DFT results

AlScN2 [No. 115], +2% (110) biaxial strain, out-of-plane dimension fixed | DFT-PBEsol | strain-induced change in total energy 10.31 meV per atom | mean in-plane stress σ∥ (positive = tensile) 6.695 GPa
RbICl2 [No. 194] | PET-OMAD-S+D3(BJ) (machine-learned potential) | volume 42.9 Å³/atom
TiSrSb [No. 139], under biaxial strain of +0.5% in the (110) plane | DFT-r2SCAN | calculated bandgap 0.00 eV
ZnCuIrSr [No. 160], uniaxial strain ε = -1.5% along [1-100] | DFT-r2SCAN | DOS within ~0.2 eV of EF 0.423 states/eV per atom | Fermi velocity averaged over the Fermi surface 5.059 10⁵ m/s | strain-induced change in total energy 2.038 meV per atom | uniaxial stress σ (positive in tension) -2.098 GPa
In6TiZrSc4 [No. 139] | WC | magnetization M 0.00 Bohr magnetons per atom
CuNb4 [No. 69], keeping the Nb4Au lattice | PET-OMAD-S (machine-learned potential) | lowest zone-center optical phonon frequency (negative if imaginary) 56.80 cm-1
Sn2Hf2O [No. 123] | DFT-r2SCAN | enthalpy of formation -0.73 eV/atom
Cr8Ta3Zr [No. 115] | DFT-r2SCAN | lowest zone-center optical phonon frequency (negative if imaginary) 114.5 cm-1